Computed values

Al17O21N3 (space group #1), O-site As by the study of a defect (r2SCAN, along one configuration coordinate) => full width at half maximum of the defect emission at 300 K 0.72 eV, Huang-Rhys factor of the defect 17.0
BaBF5 (space group #31), atoms: as cut by G0W0@r2SCAN => bandgap calculated with G0W0 12.36 eV
HZO (space group #14) by DFT-r2SCAN => elongation of the equilibrium crystal shape 1.2, degree of flatness of the equilibrium particle shape 1, Wulff area fraction of the main facet family 33 %, weighted surface energy γ̄ (Wulff shape) 1.44 J m⁻², E_f of a 5 nm nanoparticle -3.573 eV per atom, sphericity of the Wulff shape 0.93
Pd3ErS4 (221) surface (space group #223) by RPBE => E_surf 0.48 J m⁻²
CuAu-ordered Ga2SbAs (space group P-4m2) by HSE06+D3 => heat of formation -0.27 eV per atom
MgAl2GeN4 (space group I-42m) by the study of doping limits (r2SCAN, against HSE06's band edges) => n-type doping limit below the conduction band minimum 1.66 eV, VBM-referenced Fermi energy at the hole-doping limit 2.07 eV, lower of the n-type and p-type doping limits 1.66 eV
Os2LaSi2 (space group #139) by DFT-r2SCAN => density 10.64 g/cm^3, energy relative to the most stable decomposition products -114 meV atom⁻¹, E_coh 6.66 eV per atom, DOS at the Fermi level 0.42 per eV per atom
NiFe8 (110) surface (space group #139) by DFT-r2SCAN => E_surf 2.46 J m⁻²